Simulation summary

r2SCAN+rVV10 run on orthorhombic CsCuAm2Se4 [Cmcm] finished: avg. Bader vol. (Cs) = 34.6 Å^3, avg. Bader vol. (Cu) = 14.5 Å^3, avg. Bader vol. (Am) = 21.7 Å^3, avg. Bader vol. (Se) = 32.9 Å^3
HSE06 hybrid DFT run on hexagonal NaBaSb [P-62m] finished: calculated smallest direct gap = 1.35 eV, calculated band gap including spin-orbit coupling = 1.22 eV, calculated min. direct gap (incl. SOC) = 1.22 eV
r2SCAN meta-GGA run on monoclinic Sr8Sn2Si [C2/m] finished: compression modulus = 23 GPa
r2SCAN+rVV10 run on Ba2CuAuSb2 [P-6m2] finished: formation energy per atom = -0.94 eV atom⁻¹
r2SCAN meta-GGA run on cubic SrAg4Bi [F-43m] finished: shortest Ag–Ag distance = 2.86 Å, nearest-neighbour bond length d(Ag–Bi) = 3.37 Å, nearest-neighbour bond length d(Sr–Ag) = 3.37 Å
r2SCAN meta-GGA run on trigonal KTaTeO6 [P-31c] finished: avg. Bader vol. (K) = 20.9 Å^3, avg. Bader vol. (Ta) = 9.3 Å^3, avg. Bader vol. (Te) = 8.7 Å^3, avg. Bader vol. (O) = 16.8 Å^3
r2SCAN meta-GGA run on cubic HfPdAgIn [F-43m] finished: avg. Bader charge (Hf) = 1.65 e, avg. Bader charge (Pd) = -1.16 e, avg. Bader charge (Ag) = -0.69 e, avg. Bader charge (In) = 0.20 e
r2SCAN meta-GGA run on orthorhombic Nb12Rh3Ir [Pmmm] finished: cell volume per atom = 17.1 Å^3/atom
r2SCAN+rVV10 run on rhombohedral La2AsS [R-3m] (remark: metallic, and in good metals electrons carry most of the heat) finished: ratio of bulk to shear moduli (K/G) = 1.74, longitudinal sound velocity = 4.87 km s⁻¹, shear-wave speed cs = 2.78 km s⁻¹, average acoustic velocity = 3.09 km s⁻¹, θ_Debye = 305 K, minimum lattice thermal conductivity = 0.64 W/m-K
r2SCAN meta-GGA run on La2RuPt3Ge4 [P-4m2] finished: cell volume per atom = 19.1 Å^3/atom
r2SCAN meta-GGA run on Sc2Pd6Al [R-3m] finished: L* value = 80, CIE 1976 a* coordinate = -1, CIELAB yellow-blue coordinate b* = 0.00, colour coordinate C* (CIELAB) = 1
r2SCAN shifted to the HSE06 gap run on CaBeSbH [P3m1] finished: ordinary index no at 589 nm (E ⊥ c) = 3.44, refractive index along the c axis at 589 nm = 3.08
HSE06 hybrid DFT run on tetragonal Th4PaO10 [I4/m] finished: calculated energy gap = 2.14 eV
r2SCAN shifted to the HSE06 gap run on tetragonal Cs3(SeO4)F [I4/mcm] finished: ordinary index no at 589 nm (E ⊥ c) = 1.63, refractive index along the c axis at 589 nm = 1.64
r2SCAN+U+rVV10 run on Mn3Sb2O4I4 [Cmce] finished: O 2p PDOS per atom integrated over occupied states = 5.1, occupied O 2p band centre relative to the VBM = -4.12 eV, I 5p PDOS per atom integrated over occupied states = 5.5, occupied I 5p band centre relative to the VBM = -1.95 eV
r2SCAN+rVV10 shifted to the HSE06 gap run on rhombohedral Cd5TeS4 [R3m] finished: refractive index in the long-wavelength limit = 2.47, ε_inf = 6.10, RI at 589 nm = 2.63, long-wavelength birefringence = 0.041, birefringence Δn at 589 nm = 0.064, direct absorption onset at α = 1 μm⁻¹ = 0.64 eV
r2SCAN meta-GGA run on orthorhombic VAlGe [Fdd2] finished: density of states at the Fermi energy = 0.29 per eV per atom
r2SCAN meta-GGA run on monoclinic Li4FeSbO6 [C2], 121Sb Mössbauer spectrum finished: Sb IS vs. InSb = 7.93 mm/s, Sb Mössbauer quadrupole coupling constant e²qQ = 0.71 mm/s, electric field gradient (EFG) Vzz at antimony nuclei = -1.62 ×10²¹ V/m², antimony electric field gradient (EFG) asymmetry parameter = 0.65
r2SCAN meta-GGA run on Ni6Zn2Al [P-62m] finished: electric field gradient (EFG) Vzz at zinc nuclei = 4.94 ×10²¹ V/m², zinc electric field gradient (EFG) asymmetry parameter = 0.00, abs(CQ) for Zn = 14.6 MHz, max. NQR freq. (Zn) = 4.37 MHz, electric field gradient (EFG) Vzz at aluminum nuclei = 1.27 ×10²¹ V/m², aluminum electric field gradient (EFG) asymmetry parameter = 0.00
r2SCAN meta-GGA run on CeEuOS2 [P4/nmm] finished: formation energy per atom = -2.77 eV atom⁻¹
r2SCAN+U run on triclinic Mn7(HPO4)4(PO4)2 [P-1] finished: single-crystal elastic constant C44 = 46.2 GPa, single-crystal elastic constant C55 = 36.1 GPa, single-crystal elastic constant C66 = 34.3 GPa, single-crystal elastic constant C14 = -7.2 GPa, single-crystal elastic constant C15 = -6.4 GPa, single-crystal elastic constant C16 = 9.5 GPa
r2SCAN+rVV10 run on cubic NpSb [Fm-3m] finished: interband imaginary permittivity ε″ at 0.5 eV = 20, interband imaginary permittivity ε″ at 0.75 eV = 13, interband imaginary permittivity ε″ at 1 eV = 11, interband imaginary permittivity ε″ at 1.25 eV = 13, interband imaginary permittivity ε″ at 1.5 eV = 12, interband imaginary permittivity ε″ at 2 eV = 11
r2SCAN meta-GGA run on hexagonal Mn3VS8 [P63mc] finished: magnetization = 0.54 T, spin polarisation P(EF) = 100 %
r2SCAN meta-GGA run on tetragonal Na5YW4O16 [I41/a] finished: hole effective mass in the ab plane = 14 m₀, hole eff. mass (c direction) = 12 m₀
r2SCAN meta-GGA run on orthorhombic Ca3Mg9Rh2 [Immm] finished: real relative permittivity (n² − k²) at 633 nm = -11, imaginary permittivity ε″ at 633 nm = 9.8
r2SCAN meta-GGA run on orthorhombic VMo2Si6 [C222] finished: formation energy per atom = -0.45 eV atom⁻¹
r2SCAN meta-GGA run on SrMg10Zn2 [Fmmm] finished: avg. Bader vol. (Sr) = 22.2 Å^3, avg. Bader vol. (Mg) = 15.8 Å^3, avg. Bader vol. (Zn) = 42.1 Å^3
r2SCAN meta-GGA run on tetragonal LaMn2Si2C [P4/mmm] finished: magnetic moment per atom = 0.00 μ_B/atom
r2SCAN meta-GGA run on orthorhombic Gd2Pt3InGa4 [Cmc21] (remark: metallic, and in good metals electrons carry most of the heat) finished: ratio of bulk to shear moduli (K/G) = 2.81, longitudinal sound velocity = 3.90 km s⁻¹, shear-wave speed cs = 1.91 km s⁻¹, average acoustic velocity = 2.15 km s⁻¹, θ_Debye = 241 K, minimum lattice thermal conductivity = 0.61 W/m-K
r2SCAN+U run on Fr2LiCeCl6 [Fm-3m] finished: local magnetic moment on Ce = 0.99 μ_B
r2SCAN meta-GGA run on orthorhombic SrCuZn2Ga [Imm2] finished: volume-normalized absorption cross section of a small nanosphere in water (400–700 nm) = 24 μm²/μm³, volume-normalized absorption cross section of a small nanosphere in water (700–1350 nm) = 3.7 μm²/μm³
r2SCAN+rVV10 shifted to the HSE06 gap run on rhombohedral Ca3BN2I3 [R32] finished: ordinary index no at 589 nm (E ⊥ c) = 1.97, refractive index along the c axis at 589 nm = 2.05